mBEEF predicts that Lu2NbPO8 (P-42m) (remark: doubtful: the cell and its end members may not have kept one structure) has an energy of mixing from LuPO4 and LuNbO4 in the P4/nbm structure of 23.97 meV/atom.